Ba2Au4InSi3 (P-4m2, no. 115) by HSE06 => density of electronic states g(E) within roughly 0.2 eV on either side of the Fermi level 0.381 states/eV per atom, G_H 33.63 GPa, E_Hill 88.24 GPa, elastic stiffness constant C11 121.3 GPa, elastic stiffness constant C12 50.19 GPa, elastic stiffness constant C13 62.94 GPa
ordered Hf0.5Zr0.5Mn2 (F-43m, no. 216), AFM ↑↑↓↓ by WC => density of electronic states g(E) within roughly 0.2 eV on either side of the Fermi level 1.599 states/eV per atom
GaIn4AsSb4 (R3m), +1.5% uniaxial strain along [0001], other dimensions held by OFR2 => density of electronic states g(E) within roughly 0.2 eV on either side of the Fermi level 0.068 states/eV per atom
Sr2PtAl (R3m) by LDA => density of electronic states g(E) within roughly 0.2 eV on either side of the Fermi level 0.800 states/eV per atom, average Fermi velocity 4.204 10⁵ m/s
Ag7Au (C2/m) by vdW-DF3-opt2 => density of electronic states g(E) within roughly 0.2 eV on either side of the Fermi level 0.247 states/eV per atom
Cr2TiTe2Se2 (Cm), -1.5% uniaxial strain along [100] by r²SCAN => density of electronic states g(E) within roughly 0.2 eV on either side of the Fermi level 0.322 states/eV per atom, spin polarization near E_F 47.17 %, maximum local spin moment 3.221 Bohr magnetons
TiMoMgC (P6_3mc, no. 186), constrained to the TiMoInC lattice by HISS => density of electronic states g(E) within roughly 0.2 eV on either side of the Fermi level 0.463 states/eV per atom
InSb (P6_3/mmc, no. 194), constrained to the InAs lattice by r²SCAN => density of electronic states g(E) within roughly 0.2 eV on either side of the Fermi level 0.328 states/eV per atom, average Fermi velocity 9.849 10⁵ m/s
Sc3CoGa3Ge2 (P-62m, no. 189) by SG4 => density of electronic states g(E) within roughly 0.2 eV on either side of the Fermi level 0.308 states/eV per atom
Sn2GePb (P-6m2, no. 187) by SCAN+rVV10 => density of electronic states g(E) within roughly 0.2 eV on either side of the Fermi level 0.174 states/eV per atom
Pb2HgSnTeSe3 (Pm, no. 6) by optB88-vdW => density of electronic states g(E) within roughly 0.2 eV on either side of the Fermi level 0.135 states/eV per atom
ordered TaW0.8Mo0.2 (P4/mmm, no. 123), uniaxial [110] strain of +1.5% by optB88-vdW => density of electronic states g(E) within roughly 0.2 eV on either side of the Fermi level 0.673 states/eV per atom